1. Cs2PbPuSe4 (P2/m): r2SCAN+rVV10 maximum local spin magnetic moment μ_spin within a sphere 4.29 Bohr magnetons
2. Hf5IrMn4 (P4/mmm): r²SCAN maximum local spin magnetic moment μ_spin within a sphere 3.02 Bohr magnetons
3. LiFe6Ge4 (R-3m): r²SCAN maximum local spin magnetic moment μ_spin within a sphere 2.58 Bohr magnetons, total energy of the lowest non-AM ordering minus that of the lowest AM ordering -299 meV per magnetic atom
4. Mo12FeSi3 (Pmmm): r²SCAN maximum local spin magnetic moment μ_spin within a sphere 2.89 Bohr magnetons
5. BaNNi (Pnma): r²SCAN maximum local spin magnetic moment μ_spin within a sphere 0.49 Bohr magnetons, total energy of the lowest non-AM ordering minus that of the lowest AM ordering -24 meV per magnetic atom
6. Bi3Cr4LaO12 (Pm): r2SCAN+U maximum local spin magnetic moment μ_spin within a sphere 2.40 Bohr magnetons, avg. spin splitting (VBM − 1 eV to VBM) 0.033 eV, average spin splitting within 1 eV above the conduction band minimum 0.021 eV, total energy of the lowest non-AM ordering minus that of the lowest AM ordering 2.6 meV per magnetic atom
7. A15 trichromium silicide: r²SCAN maximum local spin magnetic moment μ_spin within a sphere 1.01 Bohr magnetons
8. Cl8CsFe2 (C2/m): r2SCAN+U+rVV10 maximum local spin magnetic moment μ_spin within a sphere 3.81 Bohr magnetons
9. V3Mo2Cr2 (C2/m): r²SCAN maximum local spin magnetic moment μ_spin within a sphere 1.67 Bohr magnetons
10. FeGaGe (Fddd): r²SCAN maximum local spin magnetic moment μ_spin within a sphere 1.95 Bohr magnetons, avg. spin splitting (VBM − 1 eV to VBM) 0.137 eV, average spin splitting within 1 eV above the conduction band minimum 0.19 eV, maximum current spin polarization 14 %, total energy of the lowest non-AM ordering minus that of the lowest AM ordering 14 meV per magnetic atom
11. GdO2TeY (I4mm): r²SCAN maximum local spin magnetic moment μ_spin within a sphere 6.85 Bohr magnetons
12. BaMnS2 (P4/nmm): r2SCAN+rVV10 maximum local spin magnetic moment μ_spin within a sphere 4.00 Bohr magnetons